{"formula": "Zr2Nb2C3", "sg": "C2/m", "case": "(201) face", "xc": "DFT (r2SCAN)", "E_vac − EF [eV]": 3.48}
{"formula": "Ti8W7", "sg": "P4_2/mnm", "case": "(310) face", "xc": "DFT (r2SCAN)", "E_vac − EF [eV]": 3.99}
{"formula": "BaCu2Ge", "sg": "Pmmn", "case": "(100) face", "xc": "DFT (r2SCAN)", "E_vac − EF [eV]": 2.91}
{"formula": "Fe3Co7", "sg": "C2/m", "case": "(31-2) face", "xc": "DFT (r2SCAN)", "E_vac − EF [eV]": 4.86}